Calculated properties

PdPt3GeSi3 [Pm, no. 6] | PET-MAD-S 1.6 (machine-learned potential) | E_f: -0.6 eV/atom
Lu2CaS4 [Fd-3m] | DFT-PBE | E_f: -2.1 eV/atom
Fe2Sr2O5 [P4/mmm, no. 123], FM | DFT-PBEsol (remark: doubtful: it includes the strain energy of another functional's geometry) | E_f: -2.1 eV/atom; vs expt.: Fe2Sr2O5 (Ima2): formation enthalpy -509.6 kcal/mol (298 K)
GaScYN3 [Imm2, no. 44] | DFT (r2SCAN) | E_f: -1.4 eV/atom